r²SCAN+rVV10 run on Sr2TeS [R-3m] finished: formation energy = -2.22 eV per atom
r²SCAN+rVV10 run on cubic K2SCl6 [Fm-3m] finished: energy above hull = 0.0 meV/atom, cohesive energy = 2.67 eV/atom, density = 2.41 g/cm³
DFT-r2SCAN run on tetragonal La2Ir4CuSi3 [P-4m2] finished: nearest neighbours (Ir–Si) = 2.43 Å, nearest neighbours (Ir–Cu) = 2.49 Å, nearest neighbours (La–Ir) = 3.14 Å
DFT-r2SCAN run on rhombohedral BaZn3 [R-3m] finished: shear modulus = 17.9 GPa, Young's modulus = 47.2 GPa, Poisson ratio = 0.32, density = 5.67 g/cm³, hydrostatic bulk modulus = 42.7 GPa, universal anisotropy index = 7.4
r²SCAN+rVV10 run on trigonal CsTlSnBr6 [P312] finished: electron mass (in the ab plane) = 2.3 m_e, electron mass (along c) = 1.4 m_e
DFT-r2SCAN run on AgCrHfS4 [Cm] finished: nearest neighbours (Cr–S) = 2.43 Å, nearest neighbours (Hf–S) = 2.52 Å, nearest neighbours (Ag–S) = 2.58 Å
DFT-r2SCAN run on tetragonal Ca2Lu2Sn2O [I4/mmm] finished: electrons per atom (filled shells, Lu 5d) = 1.9, band centre from the Fermi level (filled shells, Lu 5d) = -3.40 eV, electrons per atom (filled shells, Lu 4f) = 14, band centre from the Fermi level (filled shells, Lu 4f) = -5.44 eV, electrons per atom (filled shells, Sn 5s) = 1.5, band centre from the Fermi level (filled shells, Sn 5s) = -7.37 eV
r²SCAN+rVV10 run on orthorhombic La2SnSb [Cmcm] finished: band centre from the Fermi level (filled shells, Sn 5p) = -1.96 eV, electrons per atom (filled shells, Sb 5s) = 1.5, band centre from the Fermi level (filled shells, Sb 5s) = -8.80 eV, electrons per atom (filled shells, Sb 5p) = 3.7, band centre from the Fermi level (filled shells, Sb 5p) = -2.00 eV
r²SCAN+rVV10 shifted to the HSE06 gap run on K2SrCdP2 [Pmc21] finished: refractive index at 589 nm (along a) = 3.17, refractive index at 589 nm (along b) = 3.09, refractive index at 589 nm (along c) = 3.16
r²SCAN+rVV10 run on C10H10Br4 [P21/c] finished: electron density of states mass = 2.8 m_e, effective density of conduction states at 300 K = 1.1e+20 per cm³, distance to the next conduction band = 0.00 eV, hole mass = 2.4 m_e, hole density of states mass = 6.6 m_e, effective density of valence states at 300 K = 4.3e+20 per cm³
DFT-r2SCAN run on trigonal Nb4V2Mo3 [P-3m1] finished: plasma frequency = 5.53 eV, rms Fermi velocity = 4.59 ×10⁵ m/s, resistivity times mean free path = 8.36 ×10⁻¹⁶ Ω m², lowest plasma frequency = 5.23 eV, highest plasma frequency = 5.68 eV, resistivity times mean free path along best axis = 7.94 ×10⁻¹⁶ Ω m²
r²SCAN+rVV10 shifted to the HSE06 gap run on NaLa6OsI12 [R-3] finished: refractive index at 589 nm (across c) = 2.42, refractive index at 589 nm (along c) = 2.54